Computed values

r2SCAN on r2SCAN+rVV10 geometries gives a Cl atom (bonded to Ti, and to In of the surface) of intact adsorbed TiCl4 on non-crystalline InGaZnO4 carrying 6.9 OH per nm² of surface (coverage 0.86 × 10¹⁴ cm⁻²) (remark: one small patch, and a learned potential made the glass; the surface is metastable, as it has a lower form; a bond of the surface opens) a Bader charge of Cl (ground state) of -0.63 e, a Bader charge of Cl (with the core hole, counting its charge) of 0.04 e and an adsorbate's gain of Bader electrons with the core hole (which overstates the charge transfer) of 0.23. HSE06-D3(BJ)//r2SCAN+rVV10 gives the reaction Ru(C5H5)* + H2 → RuH(C5H5)* + H* (with that H on an atom that held the fragment) on methylated amorphous SiO2 (a model of SiOCH), with 2.8 Si-CH3 and 1.4 OH per nm², carrying the product of O-H* + RuCp2 → O-Ru(C5H5)* + CpH (supercell area of 1.45 nm²) (remark: not checked against measurements; one patch of a glass that a learned potential made; the slab may have a lower form) an activation barrier (from the adsorbed state) of 0.93 eV, a transition-state energy (relative to the separated reactants) of 0.42 eV and a reaction energy (from the separated reactants to the adsorbed products) of 0.28 eV.